tetragonal UAuAs2 (P4/nmm)
functional: SCAN+rVV10
net magnetic moment μ: 0.57 μ_B/atom

TaFeIrNi (Pmmm)
functional: OFR2
net magnetic moment μ: 0.42 μ_B/atom

monoclinic Ru3Ir3Co (Cm), spin spiral, turn angle 120°
functional: GGA-PBEsol
net magnetic moment μ: 0.00 μ_B/atom

Mn4ZnGaN2 (P-6m2)
functional: DFT-LDA
net magnetic moment μ: 1.15 μ_B/atom

Mg4Co2NiZn (R-3m)
functional: r²SCAN
net magnetic moment μ: 0.35 μ_B/atom

cubic InMn4NiSe8 (F-43m)
functional: HSE
remark: doubtful
net magnetic moment μ: 1.07 μ_B/atom

tetragonal CrGeAl2 (I4/mmm), at 20 gigapascals
functional: GGA-PBEsol
net magnetic moment μ: 0.00 μ_B/atom

Mn2FeMoO6 (R3)
functional: HSE
remark: doubtful: the run may have ended in a false, metastable or unconverged electronic or spin state
net magnetic moment μ: 1.00 μ_B/atom

cubic MnPd2In (Fm-3m)
functional: HISS
net magnetic moment μ: 1.19 μ_B/atom

tetragonal MgVF6 (P4/mmm), ordered P4/mmm structure with 33% unlike-atom pairs
functional: r²SCAN
net magnetic moment μ: 0.14 μ_B/atom

monoclinic CoB2O4 (C2/c), spin-parallel state
functional: r²SCAN
net magnetic moment μ: 0.43 μ_B/atom

orthorhombic Y2MnRu2 (Immm)
functional: r²SCAN
net magnetic moment μ: 0.68 μ_B/atom

hexagonal Co3Ni (P-6m2), +0.5% biaxial strain parallel to (0001)
functional: GGA-PBEsol
net magnetic moment μ: 1.39 μ_B/atom

monoclinic VSn3Se8 (P2/m)
functional: r2SCAN+rVV10
net magnetic moment μ: 0.09 μ_B/atom

TiO (F-43m)
functional: HSE
net magnetic moment μ: 0.08 μ_B/atom

trigonal PbNi2F6 (P-31m)
functional: r2SCAN+rVV10
net magnetic moment μ: 0.44 μ_B/atom

cubic VS (F-43m)
functional: optPBE-vdW
net magnetic moment μ: 1.14 μ_B/atom

VWMoSe6 (P3m1), on the lattice of NbWMoSe6
functional: GGA-PBEsol
net magnetic moment μ: 0.09 μ_B/atom

cubic EuPt4Ag (F-43m)
functional: HSE
remark: not the ground state
net magnetic moment μ: 1.17 μ_B/atom

tetragonal CrAl3 (I4/mmm)
functional: r²SCAN
remark: not the ground state
net magnetic moment μ: 0.65 μ_B/atom

LiYbRhSb (F-43m)
functional: DFT-LDA
net magnetic moment μ: 0.00 μ_B/atom

cubic TaRhCoZn (F-43m)
functional: PBEsol+SOC
net magnetic moment μ: 0.15 μ_B/atom

rhombohedral CdNiC2O6 (R-3)
functional: GGA-PBEsol
net magnetic moment μ: 0.20 μ_B/atom

cubic Fe13Ge3 (Pm-3m), +1.5% strain applied along the [110] axis
functional: HSE
net magnetic moment μ: 2.28 μ_B/atom

orthorhombic Cr2OSeBr2 (Pmmn), at 1 gigapascals
functional: r2SCAN+rVV10
net magnetic moment μ: 1.00 μ_B/atom

monoclinic Pt2Pd2Co5 (C2/m)
functional: GGA-PBEsol
net magnetic moment μ: 1.16 μ_B/atom

Ti2CrN3 (I4/mmm)
functional: HSE
net magnetic moment μ: 0.32 μ_B/atom

Co2PtNi (Pmmm)
functional: SOGGA
net magnetic moment μ: 1.13 μ_B/atom

trigonal IrPt4Ag3 (P3m1), +1% biaxial strain parallel to (0001)
functional: r²SCAN
remark: doubtful
net magnetic moment μ: 0.19 μ_B/atom

Co3Pb2Al (I4/mmm)
functional: EV93
net magnetic moment μ: 0.36 μ_B/atom

tetragonal CrCo3 (I4/mmm), +1% biaxial strain in (001), no Poisson relaxation
functional: GGA-PBEsol
remark: doubtful
net magnetic moment μ: 0.40 μ_B/atom

tetragonal CuNb2O6 (P4_2/mnm)
functional: optB86b-vdW+U
net magnetic moment μ: 0.11 μ_B/atom